ZnSiAsP (I212121); r2SCAN; lattice parameter a: 5.468 Å; cell length b: 5.506 Å; lattice constant c: 10.70 Å; mass density: 4.109 g/cc; mean nearest-neighbour distance: 2.318 Å
monoclinic Sc₄SbTe₄ (#12), -3% uniaxial strain along [001]; r2SCAN; lattice parameter a: 13.79 Å; cell length b: 4.170 Å; lattice constant c: 9.883 Å; mass density: 5.425 g/cc; mean nearest-neighbour distance: 2.904 Å; shortest center-to-vertex distance in the Te coordination polyhedron: 2.888 Å